| Formula | System | Method | Remark | Intensity-weighted harmonic frequency ΣI_iω_i/ΣI_i [cm-1] |
|---|---|---|---|---|
| hydroxylated α-cristobalite SiO$_2$(101) (single silanols, 4.9 OH/nm²) | band of the bend of OH bonded to Si (mixed with the Si-O stretch of OH bonded to Si; motion of the slab's own bonds; 2 modes per cell) at the reacting site before the step O-H* + HfCp2Me2 → O-Hf(C5H5)2Me* + CH4, 1.6 nm² surface cell | rev-vdW-DF2 | such values missed their lab check in r2SCAN+rVV10 | 976 |